First-principles data

AlTbLi₂ (Fm-3m), temperature: 300
functional: PBEsol
undoped Seebeck coefficient at 300 K on which both scattering models agree: -10 μV K⁻¹

Bi₂Cd₂LiRb (P-3m1), temperature: 300
functional: r2SCAN
undoped Seebeck coefficient at 300 K on which both scattering models agree: -57 μV K⁻¹

Sn₂CeLi₄ (R-3m), temperature: 300
functional: LDA
undoped Seebeck coefficient at 300 K on which both scattering models agree: 253 μV K⁻¹

BiTbCaTe (P4/mmm), temperature: 300
functional: PBEsol
undoped Seebeck coefficient at 300 K on which both scattering models agree: -7 μV K⁻¹